DFT results

Task: estimate the DFT (LDA) result for a neutral Sn self-interstitial in trigonal Sn3HfS6Se2 (P3m1) (36 atoms per supercell, pure elements as reference) (remark: doubtful: it includes the strain energy of another functional's geometry).
Answer: defect formation energy -0.2 eV

Task: estimate the DFT-HSE06 result for the rhombohedral Al2Mo3Ti3 (10-10) surface (R32) (6.1 Å thin film).
Answer: density of states within about 0.2 eV of the Fermi level 0.603 states/eV per atom

Q: What does AM05 give for a Zr dopant on a Ca site in hexagonal CaC6 (P63/mmc) (site fraction 1/8)?
A: The density of states within about 0.4 eV of the Fermi level is 0.185 states/eV per atom.

Task: estimate the DFT-PBEsol result for a K dopant on a Na site in rhombohedral AgNaF6 (R-3) (site fraction 1/4).
Answer: substitution energy -0.3 eV

Task: estimate the HISS result for the (100) surface of Zn5S2SeTe2 (I-4m2) (8.1 Å film).
Answer: ionization energy 5.9 eV

Task: estimate the DFT-PBEsol result for the (101) surface of Ba3Lu2O6 (I4/mmm) (4.2 Å film).
Answer: electron affinity 1.5 eV

Task: estimate the DFT (LDA) result for a neutral Sn-on-Ca antisite (next to 12 Au and 4 Sn) in Ca3Au8Sn3 (P-1) (28-atom cell).
Answer: density of states within about 0.4 eV of the Fermi level 0.384 states/eV per atom

Task: estimate the DFT-PBEsol result for NiAs-type SnCu (P63/mmc).
Answer: density of states within about 0.4 eV of the Fermi level 0.331 states/eV per atom

Q: What does r²SCAN+D3(BJ)-ATM give for the tetragonal HgFr2F2Cl2 (001) surface (I4/mmm) (8.0 Å thin film)?
A: The surface energy is 0.1 J/m2.

Task: estimate the r²SCAN+rVV10 result for Mn substituting for S (site 1 of 3) in ZrS3 (P21/m) (1 in 24) (remark: doubtful: the moment doesn't fit the electron count, so bands are partly filled on this k-mesh).
Answer: net spin moment of the cell 4.419 μB and largest spin moment on one atom 4.158 μB

Q: What does r²SCAN+D3(BJ) give for a Ge dopant on a Se site in cinnabar-type mercury selenide (site fraction 1/12)?
A: The lattice constant a is 4.295 Å, the lattice constant c is 9.730 Å, the mean distance from the doped site to its 2 nearest neighbours is 2.538 Å and the change in volume per atom is -1.208 %.

Task: estimate the DFT-PBEsol result for tetragonal ZnSr2O2I2 (I4/mmm).
Answer: hole mass (harmonic mean over directions) 0.713 m_e